HSE06 run on PtSi₂Zr₂ (Immm) finished: density of states N(E) averaged over approximately E_F ± 0.4 eV = 0.419 states/eV per atom
PBEsol run on Ba3Cu2Fe2O5Se2 (Fmmm), Pb substituting for Cu, 1 in 4 (remark: not the ground state; doubtful: it relaxed to a cell whose proportions differ from the given one's by over 8%) finished: density of states N(E) averaged over approximately E_F ± 0.4 eV = 0.307 states/eV per atom, spin polarization near the Fermi level = -43.24 %, net spin magnetisation per cell = 16.47 Bohr magnetons, largest atomic spin magnetic moment = 3.233 Bohr magnetons
HSE06 run on Sc6InS4 (P21/m), neutral Sc vacancy (3-fold site), 44-atom cell finished: density of states N(E) averaged over approximately E_F ± 0.4 eV = 0.426 states/eV per atom
PBEsol run on Hf₃MoV₈ (Cm) (remark: doubtful: it relaxed to a cell whose proportions differ from the given one's by over 8%) finished: density of states N(E) averaged over approximately E_F ± 0.4 eV = 1.546 states/eV per atom
r2SCAN run on La5Pb3Se (P63/mcm), neutral Se-on-Pb antisite, 36-atom cell finished: density of states N(E) averaged over approximately E_F ± 0.4 eV = 0.708 states/eV per atom
r2SCAN+rVV10 run on Cr23C6 (Fm-3m), Ge substituting for Cr (12-fold site), 1 in 23 finished: density of states N(E) averaged over approximately E_F ± 0.4 eV = 0.738 states/eV per atom
HSE06 run on AlNTi (I4̄m2), vanadium dopant on a Ti site, 1 in 10 (remark: doubtful: the cell isn't fully relaxed) finished: density of states N(E) averaged over approximately E_F ± 0.4 eV = 0.302 states/eV per atom
HSE06+D3(BJ) run on HfSTe (P3̄m1), Sb dopant on a Te site (Sb_Te), 1 in 8 finished: density of states N(E) averaged over approximately E_F ± 0.4 eV = 0.216 states/eV per atom